crystal  symmetry  case  theory  remark  surface energy [J/m^2]
AuCu2Zn  #139  (100) facet, t_film = 5.6 Å  DFT-LDA  doubtful: it includes the strain energy of another functional's geometry  1.80
Ge2NiPd2V  #11  (100) facet, t_film = 12.4 Å  HSEsol  doubtful: it includes the strain energy of another functional's geometry  1.13